Computed values

reaction Co(tmeda)Cl2* + SiI3* → Co(tmeda)Cl* + SiClI3* on Si-terminated CoSi2(111), tmeda: tetramethylethylenediamine by r2SCAN+rVV10//rev-vdW-DF2 (remark: this method puts whole depositions too far uphill) -> reaction energy (each species adsorbed separately) 0.72 eV
Mo(110) (clean surface), reaction AlEt3 → AlEt2* + Et* (AlEt3 = triethylaluminium), 1.12 nm² cell, gas at 10 Pa by transition-state theory on r2SCAN+rVV10 (remark: this method missed its lab check on sticking probabilities) -> log10 of the prefactor of the reaction from the adsorbed state in s⁻¹ (250 °C) 13.0, log10 of the rate constant of the reaction from the adsorbed state in s⁻¹ (250 °C) 11.9